According to r2SCAN+rVV10, Li3Sm2YTe6 (space group C2/m) has an electron density-of-states effective mass of 1.0 mₑ, a Nc at 300 K of 2.7e+19 per cm³, an energy separation to the next conduction band of 0.38 eV, a hole effective mass of 0.55 mₑ, a hole DOS mass mdh of 1.2 mₑ and an effective density of states in the valence band at 300 K of 3.2e+19 per cm³. According to r2SCAN+rVV10, C12H16ClN3O2S (space group P-1, no. 2) has an electron density-of-states effective mass of 4.7 mₑ, a Nc at 300 K of 2.6e+20 per cm³, an energy separation to the next conduction band of 0.08 eV, a hole effective mass of 2.9 mₑ, a hole DOS mass mdh of 3.4 mₑ and an effective density of states in the valence band at 300 K of 1.6e+20 per cm³. At the r2SCAN+rVV10 level, RbAuThTe3 (space group Cmcm, no. 63) shows an electron density-of-states effective mass of 1.5 mₑ, a Nc at 300 K of 4.5e+19 per cm³, an energy separation to the next conduction band of 0.00 eV, a hole effective mass of 0.55 mₑ, a hole DOS mass mdh of 0.96 mₑ and an effective density of states in the valence band at 300 K of 2.3e+19 per cm³. According to DFT-r2SCAN, Na2Si3O7·H2O (space group P21/c) has an electron density-of-states effective mass of 0.52 mₑ, a Nc at 300 K of 9.5e+18 per cm³, an energy separation to the next conduction band of 0.84 eV, a hole DOS mass mdh of 20 mₑ, an effective density of states in the valence band at 300 K of 2.3e+21 per cm³ and an energy separation between the two highest valence bands of 0.00 eV. At the r2SCAN+rVV10 level, SrTb2Se4 (space group Pnma, no. 62) shows an electron density-of-states effective mass of 0.57 mₑ, a Nc at 300 K of 1.1e+19 per cm³, an energy separation to the next conduction band of 0.23 eV, a hole effective mass of 0.73 mₑ, a hole DOS mass mdh of 1.1 mₑ and an effective density of states in the valence band at 300 K of 3.1e+19 per cm³. At the r2SCAN+rVV10 level, Rb2GeBr4 (space group I4/mmm, no. 139) shows an electron density-of-states effective mass of 0.89 mₑ, a Nc at 300 K of 2.1e+19 per cm³, an energy separation to the next conduction band of 0.00 eV, a hole effective mass of 0.15 mₑ, a hole DOS mass mdh of 0.59 mₑ and an effective density of states in the valence band at 300 K of 1.1e+19 per cm³. According to DFT-r2SCAN, KY2NbO6 (space group C2/m, no. 12) has an electron density-of-states effective mass of 8.2 mₑ, a Nc at 300 K of 5.9e+20 per cm³, an energy separation to the next conduction band of 0.00 eV, a hole effective mass of 2.5 mₑ, a hole DOS mass mdh of 3.4 mₑ and an effective density of states in the valence band at 300 K of 1.6e+20 per cm³. At the r2SCAN+U level, BiCr2SbO8 (space group Cmmm, no. 65) shows an electron density-of-states effective mass of 0.71 mₑ, a Nc at 300 K of 1.5e+19 per cm³, an energy offset of the next same-spin conduction band of 1.23 eV, a hole effective mass of 7.2 mₑ, a hole DOS mass mdh of 10 mₑ and an effective density of states in the valence band at 300 K of 8.4e+20 per cm³.